With DFT-PBE, we obtain for the (11-20) surface plane of VNiF [R3m] (3.9 Å slab) a surface energy of 1.26 J/m2.